- Nb2Ir2In (P4/mbm): r2SCAN+D3(BJ)-ATM ΔE$_{f}$ -0.48 eV per atom
- Sc$_{2}$HfIr$_{9}$ (P4/mmm), neutral vacant Sc site, 24-atom cell: PBEsol electronic density of states near the Fermi level (within about 0.4 eV) 0.880 states/eV per atom
- W$_{5}$MoAl$_{2}$ (P$\bar{4}$m2): PBEsol average volume per atom 15.1 Å^3/atom
- Sr$_{2}$NiCu, thin (10$\bar{1}$0)-oriented layer, about 7 Å thick (on the ordered crystal's own axes), with Ag for the outermost Cu: SCAN+rVV10 work function 2.90 eV
- SrBi$_{2}$Al$_{2}$O$_{7}$ (R32): HSE06 calculated widest band gap in the vicinity of the Fermi level 4.680 eV, calculated highest occupied to lowest unoccupied eigenvalue gap 4.680 eV
- La3Bi7 (Cmmm), (010) surface, 13.1 Å film: LDA electronic density of states near the Fermi level (within about 0.2 eV) 0.536 states/eV per atom
- LuPt2Si2 (P4/nmm), Y substituting for Lu, 1 in 8: r²SCAN unit-cell edge length a 4.113 Å, lattice parameter c 9.932 Å, ⟨d⟩ from the doped site to its 16 NNs 3.190 Å, relative change in mean atomic volume 0.314 %
- Sr$_{2}$O$_{5}$I (C2), (001) face, 11.3 Å film: MACE-MPA-0 (machine-learned potential) surface energy 0.55 J/m2
- Ca$_{2}$LaGa$_{6}$ (P$\bar{3}$1m), neutral vacant Ga site, 54-atom cell: PBEsol mean outward relaxation of the nearest neighbours around the defect -0.089 Å, displacement d$_{max}$ of the most displaced host atom 0.096 Å
- Nb$_{2}$Co$_{7}$ (C2/m), (001) face, 17.5 Å film: PBEsol surface energy 2.78 J/m2
- Ga2GeO5 (Pnnm), B substituting for Ga (5-fold site), 1 in 8: r2SCAN+D3(BJ)-ATM substitution energy 0.78 eV
- Ba2Pt2In (C2/c): r²SCAN ΔE$_{f}$ -0.85 eV per atom